Simulation summary

According to r2SCAN with independent particles and HSE06's gap, Hg2MoO4 [#7] has a Abbe number of 12.1, a spread of the onset of absorption between polarisations of 0.11 eV, an electronic permittivity by independent particles of 5.62, a limiting solar efficiency of a film 500 nm thick of 1.2 % and an absorption coefficient at 589 nm of 0.00 per μm.